Ca1 Nd1 Te2 (P4/nmm, #129) by r2SCAN+rVV10 (remark: 4f moments left out) → net magnetic moment μ 0.0 μ_B/atom
thortveitite-type Zn₂V₂O₇ by DFT (r2SCAN) → net magnetic moment μ 0.0 μ_B/atom
Ag1 O4 P1 Zn1 (P2₁/c, #14) by DFT (r2SCAN) → net magnetic moment μ 0.0 μ_B/atom
Ga2 Mg1 N4 Si1 (Pmn2₁, #31) by r2SCAN+rVV10 → net magnetic moment μ 0.0 μ_B/atom